formula & case & theory & remark & result \\
\hline
Pd substituting for one Pt atom at a depth of 4.0 Å in Si-terminated PtSi(011) & b < a < c setting & rev-vdW-DF2 & this method missed its lab check on pure metals & Pd_Pt defect formation energy with chemical potentials from solid Pd and solid Pt 0.15 eV \\
substitutional H at a site 4.6 Å below the Pt(111) surface & H off-centre in the vacancy, vacancy formation energy included & RPBE on rescaled rev-vdW-DF2 geometries & the same calculation in rev-vdW-DF2 missed its lab check on pure metals & ΔE$_{sub}$ for H replacing Pt, gas-phase ½ H$_2$ and solid Pt references 0.52 eV \\
Ti in place of one Si atom in the top plane of the Si/Ti-terminated TiSi(210) surface & b < c < a setting & rev-vdW-DF2 & this method missed its lab check on pure metals & Ti_Si defect formation energy with chemical potentials from solid Ti and solid Si 2.50 eV; energy of segregation from the corresponding site 5.0 Å deep to this site (negative if favorable) -0.13 eV \\
Cu in place of one Ti atom 0.2 Å below the TiN(100) surface & - & RPBE on rescaled rev-vdW-DF2 geometries & the same calculation in rev-vdW-DF2 missed its lab check on pure metals & Cu_Ti defect formation energy with chemical potentials from solid Cu and solid Ti 4.01 eV; energy of segregation from the corresponding site 4.2 Å deep to this site (negative if favorable) -0.42 eV \\
substitutional In at a site 4.4 Å below the Ru(10-11) surface & - & BEEF-vdW on rescaled rev-vdW-DF2 geometries & the same calculation in rev-vdW-DF2 missed its lab check on pure metals & substitution energy of In for Ru (In referenced to gas-phase InH$_3$ minus 3/2 H$_2$, Ru to solid Ru) -0.98 eV \\
substitutional Zn at a site 2.2 Å below the Ti(0001) surface & - & r²SCAN+rVV10 on rescaled rev-vdW-DF2 geometries & the same calculation in rev-vdW-DF2 missed its lab check on pure metals; magnetic, but relaxed without spin & Zn_Ti defect formation energy with chemical potentials from solid Zn and solid Ti -0.24 eV; energy of segregation from the corresponding site 4.5 Å deep to this site (negative if favorable) 0.16 eV \\
B substituted at the Ti position in non-crystalline Ti$_{35}$Al$_{15}$N$_{50}$ & avg. over sites & r²SCAN & not checked against measurements; a learned potential made the glass & formation energy of the substitutional atom, bulk B and Ti references 2.52 eV \\
Ga in place of one Ti atom 3.8 Å below the Si/Ti-terminated Ti5Si3(0001) surface & - & r²SCAN+rVV10 on rescaled rev-vdW-DF2 geometries & the same calculation in rev-vdW-DF2 missed its lab check on pure metals; the slab may have a lower magnetic state; run without spin, though it may be magnetic & substitution energy of Ga for Ti (Ga referenced to gas-phase GaH$_3$ minus 3/2 H$_2$, Ti to solid Ti) 0.11 eV \\
Ge in place of one Ni atom 3.3 Å below the Ni/Si-terminated NiSi(010) surface & axes b < a < c & r²SCAN+rVV10 on rescaled rev-vdW-DF2 geometries & the same calculation in rev-vdW-DF2 missed its lab check on pure metals & Ge-on-Ni substitutional formation energy E$_{form}$ with chemical potentials from the elemental solids (Ni ferromagnetic) 3.21 eV; energy of segregation from the corresponding site 5.0 Å deep to this site (negative if favorable) -0.11 eV \\
Zn in place of one Si atom 5.6 Å below the Si-terminated ZrSi2(021) surface & axes c < a < b & r²SCAN+rVV10 on rescaled rev-vdW-DF2 geometries & the same calculation in rev-vdW-DF2 missed its lab check on pure metals & Zn_Si defect formation energy with chemical potentials from solid Zn and solid Si 0.68 eV \\
Ru in place of one Al atom 5.7 Å below the Al-terminated NiAl(100) surface & - & r²SCAN+rVV10 on rescaled rev-vdW-DF2 geometries & the same calculation in rev-vdW-DF2 missed its lab check on pure metals; the clean slab may be magnetic & Ru_Al defect formation energy with chemical potentials from solid Ru and solid Al 2.29 eV \\
Nb substituting for one Al atom at a depth of 4.1 Å in Al/Co-terminated CoAl(110) & - & RPBE on rescaled rev-vdW-DF2 geometries & the same calculation in rev-vdW-DF2 missed its lab check on pure metals & Nb_Al defect formation energy with chemical potentials from solid Nb and solid Al 0.85 eV \\
Mo(111) with one top-layer Mo atom replaced by Zr & - & r²SCAN+rVV10 on rescaled rev-vdW-DF2 geometries & the same calculation in rev-vdW-DF2 missed its lab check on pure metals & Zr_Mo defect formation energy with chemical potentials from solid Zr and solid Mo -1.10 eV; energy of segregation from the corresponding site 5.2 Å deep to this site (negative if favorable) -1.24 eV \\
Rh substituted for one Ta atom 0.9 Å beneath the N-terminated (10-11) surface of ε-TaN & - & RPBE on rescaled rev-vdW-DF2 geometries & the same calculation in rev-vdW-DF2 missed its lab check on pure metals; a host atom moved far off its site & Rh_Ta defect formation energy with chemical potentials from solid Rh and solid Ta 1.69 eV; energy of segregation from the corresponding site 3.3 Å deep to this site (negative if favorable) -1.23 eV \\
Zr in place of one Si atom 4.5 Å below the Mo/Si-terminated tetragonal MoSi2(110) surface & - & rev-vdW-DF2 & this method missed its lab check on pure metals & Zr_Si defect formation energy with chemical potentials from solid Zr and solid Si 1.80 eV \\
Ge at one Si site 5.4 Å deep in the Si-terminated C49-TiSi$_2$(021) slab & a < c < b axis convention & BEEF-vdW on rescaled rev-vdW-DF2 geometries & the same calculation in rev-vdW-DF2 missed its lab check on pure metals; the real surface would probably be partly covered by its own adatoms & Ge_Si defect formation energy with chemical potentials from solid Ge and solid Si 0.38 eV \\